NiMnCo₂B₂ (space group #42) was studied in LDA, where its magnetic moment per atom equals 0.76 μ_B/atom.